First-principles data

crystal  space group  case  functional  result
InP  P63mc  (11-20) IDB*  r2SCAN meta-GGA  dilatation normal to the fault plane 0.106 angstrom
SiC  P63mc  single-layer Shockley stacking fault, (4,2) in Zhdanov's notation, in the (0001) plane, 6H polytype, Zhdanov numbers counted towards the Si face  r2SCAN meta-GGA  dilatation normal to the fault plane 0.00 angstrom; electron potential-energy step across the fault, towards the cation face 0.000 eV